* orthorhombic Li₂Sm₂Ge₃ [Cmcm, No. 63]: DFT-r2SCAN plasma frequency ωp 2.07 eV, root-mean-square Fermi velocity 4.24 ×10⁵ m/s, interconnect figure of merit ρλ 53.1 ×10⁻¹⁶ Ω m², ωp,min 1.40 eV, largest principal plasma frequency 2.40 eV, ρλ along the most favorable axis 39.1 ×10⁻¹⁶ Ω m²
* hexagonal SrCaAu₄ [P6/mmm, No. 191]: DFT-r2SCAN ΔEf -0.77 eV atom⁻¹
* tetragonal Cr₂RuPt₉ [P4/mmm, No. 123]: DFT-r2SCAN μ0M 0.18 T, Fermi-level spin polarization 41 %
* monoclinic Cs₂NaTl₃Br₆ [C2/m, No. 12]: r2SCAN+rVV10 VB1–VB2 splitting 0.00 eV
* cubic Ba₂ScZrSe₆ [Fm-3m, No. 225]: r2SCAN+rVV10 imaginary part of the interband dielectric function at 3 eV 8.8, imaginary part of the interband dielectric function at 5 eV 6.4
* LaBiZnFeO6 [Pc]: r2SCAN+U bandgap pressure coefficient αP -3.1 meV/GPa, calculated band gap volume deformation potential 0.41 eV, calculated hydrostatic deformation potential of the lowest direct gap (dE/d ln V) 0.18 eV, volume dependence of the magnetic moment, ∂ln m/∂ln V 0.15, bulk modulus of elasticity 129 GPa
* Sc4GeSiN [Cmcm]: DFT-r2SCAN electronic density of states at the Fermi level N(EF) 0.70 per eV per atom
* BaCeO2Cl [P4mm]: r2SCAN+U ΔEf -3.31 eV atom⁻¹